Calculated properties

vdW-DF2 predicts that Ti(NMe2)4 adsorbed on bare Ta(110) (coverage 0.81 per nm², intact) has a closest bonding distance of adsorbate N to surface Ta of 2.29 Å.
RPBE on r2SCAN geometries predicts that a Fe_Ta center in TaC (Fm-3m) (rich limits set by the pure elements or spontaneous vacancies, ignoring other compounds) (remark: not checked against measurements) has a solution energy of Fe under Ta-rich conditions, relative to bulk Fe of 1.92 eV and a solution energy of Fe under C-rich conditions, relative to bulk Fe of 1.51 eV.
BEEF-vdW on rev-vdW-DF2 geometries gives an ordered monolayer of the thiol C12H10S (R-SH → RS* + ½ H2, R = biphenyl-4-yl) on pristine (0001) facet of Co (4.76 molecules per nm², 2 per cell) (remark: not checked against measurements; uncertain by about 0.2 μB) a spin moment change Δms of the FM slab on coating of -0.4 μB per molecule.
r2SCAN+rVV10 on r2SCAN geometries predicts that an additional ruthenium atom in the amorphous La2Hf2O7 matrix (mean over cells' lowest sites) (remark: not checked against measurements; a learned potential made the glass) has a (4+/2+) transition level above the valence band of 1.40 eV, a (2+/+) double donor level above the valence band of 2.01 eV, a (+/0) donor level above the valence band of 2.29 eV and a (0/−) acceptor level above the valence band of 3.24 eV.
transition-state theory on rev-vdW-DF2//r2SCAN+rVV10 predicts that the reaction MeOH → OMe* + H* (dissociative adsorption) on clean anatase-TiO2(101) (1.16 nm² cell) (remark: r2SCAN+rVV10 missed its lab check on barriers) has a log10 of the rate constant (s⁻¹) for reaction from the adsorbed state at 100 °C of 7.0, a log10 of the rate constant (s⁻¹) for reaction from the adsorbed state at 200 °C of 8.2, a log10 of the rate constant (s⁻¹) for reaction from the adsorbed state at 300 °C of 9.0 and a log10 of the rate constant (s⁻¹) for reaction from the adsorbed state at 400 °C of 9.6.
r2SCAN+rVV10 predicts that a parallel bilayer of GaSe-type AlSe in AbbA BccB stacking (sites lettered from the bottom, anions in capitals) (remark: not checked against measurements) has a VBM relative to the vacuum level above (at 0.21 of the way from Γ to K) of -5.814 eV, a fraction of the VBM state localized on layer 1 from the bottom of 50 %, a fraction of the VBM state localized on layer 2 from the bottom of 50 %, a vacuum-aligned CBM at M (top-side vacuum reference) of -3.876 eV, a fraction of the CBM probability density in layer 1 from the bottom of 44 % and a fraction of the CBM probability density in layer 2 from the bottom of 56 %.
binary-encounter-Bethe (BEB) theory on G0W0 levels//ωB97X-D3(BJ) gives gaseous Co(CO) (name: carbonylcobalt) (remark: not checked against measurements; spin-contaminated) an electron-impact ionization rate constant (Maxwellian EEDF, Te = 2 eV) of 6.4e-16 m³/s, an electron-impact ionization rate constant (Maxwellian EEDF, Te = 3 eV) of 3.2e-15 m³/s, an electron-impact ionization rate constant (Maxwellian EEDF, Te = 5 eV) of 1.4e-14 m³/s and an electron-impact ionization rate constant (Maxwellian EEDF, Te = 10 eV) of 5.9e-14 m³/s.
BEEF-vdW on rev-vdW-DF2 geometries gives an ordered monolayer of the alcohol C4H10O (R-OH → RO* + ½ H2, R = butyl) on bare Ir(111) (4.49 molecules per nm², 2 per cell) (remark: not checked against measurements; a thicker slab probably binds a little more strongly) a grafting energy per molecule from the vapour onto the ungrafted surface (favourable when negative) of 0.12 eV.
PBEsol on HSE06 geometries predicts that F on O's site next to Ge on Al's site in α-Al2O3 (R-3c) (charge -1, spin 1/2, about C1 symmetry, nucleus: Ge with 2 O at 1.94 to 1.95 Å, part of the defect and with the most spin) (remark: this charge is never the stable one) has a nuclear quadrupole coupling constant CQ of ⁷³Ge of 129 MHz and a net spin within the atom's Voronoi cell of 0.517 electrons.
rev-vdW-DF2 gives the reaction AlH3(N(CH3)3)* → AlH3* + N(CH3)3* on Al/Ir-terminated IrAl(110) precovered with 15.6 Ir per nm² (1.02 nm² cell) (remark: this method missed its lab check on clean surfaces' barriers; a bond is so stretched that an adsorbate may be little more than its pieces; an adsorbed state may be short-lived; it may split as it lands; no saddle, and the path may rise further) a top of the proposed energy profile, referenced to the adsorbed reactant of 1.86 eV.
HSE06 predicts that Ga on Ge's site next to a vacancy of O in rutile GeO2 (P42/mnm) (charge 0, spin 1/2, about Cs symmetry, nucleus: Ga with 5 O at 1.86 to 1.95 Å, part of the defect, 2.95 Å from the atom with the most spin) (remark: this charge is never the stable one; the isotropic part lacks core polarization) has a Fermi contact term for ⁶⁹Ga of 156 MHz and an axial hyperfine coupling constant b of ⁶⁹Ga (with A∥ = a + 2b) of 9.63 MHz.
PBEsol predicts that the V_Ta–Co_Ta pair in θ-TaN (in the lowest form on its migration path) (remark: a rival form or path lies close; a doubtful electronic state; not checked against measurements) has a lowest eigenvalue of the elastic dipole tensor (positive for lattice expansion) of -32.9 eV, an intermediate principal elastic dipole component (sign convention: positive = expansive) of -9.4 eV and a highest principal component of the elastic dipole tensor, P_max (positive for expansion of the host) of -6.3 eV.
DD-r2SCAN predicts that the F_i–Li_Ga pair in hexagonal GaN (net spin 1 μB at charge -2 and 0 μB at charge -3) (remark: the pair isn't bound at some charges; such values missed their lab check) has a luminescence band width at 0 K for capture of a hole by the defect with charge -3 of 0.45 eV.
HSE06-D3(BJ) on r2SCAN+rVV10 geometries gives a parallel bilayer of CdI2-type ZnCl2 on GaS in AbbA AbC stacking (sites lettered from the bottom, anions in capitals, strained to a common lattice) (remark: not checked against measurements) an electrostatic potential of the top vacuum region relative to the bottom one of 29.3 mV.
r2SCAN+rVV10 predicts that an F atom (in F5W; bonded to W; F-W 1.86 Å) of reacted WF6 (split into F5W (on Ga and O) and F (on Ga)) on pristine (010) facet of β-phase Ga2O3 (coverage 0.73 per nm²) (remark: the surface is metastable, as it has a lower form; other products may be lower) has a z − z(top heavy atom of the adsorbate-free surface) of 2.7 Å.
r2SCAN gives a nitrogen dangling bond with three Ga neighbours plus an added H atom, near the interface of Si3N4 grown on the polar faces of GaN (1.0 Å into the GaN from interface 2, the N face, (000-1), of GaN against Si3N4) (remark: one site in one model; a nearby site is lower; a lower state of another sort isn't counted; a lower structure may be missing; a form with H as a separate proton is probably lower; not checked against measurements) an Eb,H (positive if bound) w.r.t. interstitial H 4.9 Å into GaN at EF = EV(GaN) of 1.00 eV.